DFT results

Mg2GeSiO6 [R3, No. 146] by RPBE (remark: doubtful: it includes the strain energy of another functional's geometry) → enthalpy of formation -2.18 eV/atom
BaSrZr2S6 [P-6m2] by PBEsol (remark: doubtful: it includes the strain energy of another functional's geometry) → enthalpy of formation -1.76 eV/atom
Nb2CrP [C2, No. 5] by PBE → enthalpy of formation -0.44 eV/atom
Ti3Co3Ge2Si [P-6] by PBEsol → enthalpy of formation -0.72 eV/atom
NbReTe4 [P-6m2, No. 187] by PBE (remark: doubtful: it includes the strain energy of another functional's geometry) → enthalpy of formation -0.09 eV/atom
EuCu2GeSe4 [P3_121, No. 152] by PBE+U → enthalpy of formation -0.91 eV/atom
NaSc2LiO4 [C2/m, No. 12] by PBE → enthalpy of formation -2.90 eV/atom
Cu4CdZnSn2S8 [P-42m, No. 111] by PBEsol → enthalpy of formation -0.46 eV/atom
WReS3Te [P2_1/m, No. 11] by LDA (remark: doubtful: it includes the strain energy of another functional's geometry) → enthalpy of formation -0.55 eV/atom
Sn3GeS4Se4 [P-3m1, No. 164] by r2SCAN+D3(BJ) → enthalpy of formation -0.40 eV/atom
Fe3Co3Pb2C2 [Pmmm, No. 47] by PET-OMat-S (machine-learned potential) → enthalpy of formation 0.26 eV/atom
Janus SnSSe by PBE+D3(BJ) → enthalpy of formation -0.44 eV/atom
Ta2V2CN3 [P-6m2, No. 187] by r2SCAN (remark: doubtful: it includes the strain energy of another functional's geometry) → enthalpy of formation -0.97 eV/atom
NiPdSi2 [P21/m] by PBEsol → enthalpy of formation -0.59 eV/atom
Si8C3Ge5 [Pm, No. 6] by SCAN (remark: doubtful: it includes the strain energy of another functional's geometry) → enthalpy of formation 0.49 eV/atom
MnCdB4H16 [Cmm2, No. 35] by PBEsol → enthalpy of formation 0.00 eV/atom